Calculations on Zr3N2 (R-3m) (-2.4% uniaxial strain along [1-100]) with LDA yield a density of states within about 0.2 eV of the Fermi energy of 0.484 states/eV per atom.

Calculations on Cu7 Ni1 (Fm-3m) with GGA-PBEsol yield a formation energy per atom of 0.0 eV atom⁻¹.

Calculations on Se3 Tl2 (C2/c) with GGA-PBEsol yield a density of states within about 0.2 eV of the Fermi energy of 0.555 states/eV per atom.

Calculations on Nb1 S2 Se2 Sn1 (P-6m2) (at a pressure of 1 GPa) with LDA yield a frequency of the lowest Γ-point optical mode (negative values denote imaginary frequencies) of 44.41 cm⁻¹.